- As$_{4}$Se$_{7}$ in P$\bar{1}$: rVV10 E$_{f}$ 0.1 eV atom⁻¹
- KAgCu$_{2}$Br$_{4}$ in I222: LDA (remark: doubtful: it includes the strain energy of another functional's geometry) E$_{f}$ -0.8 eV atom⁻¹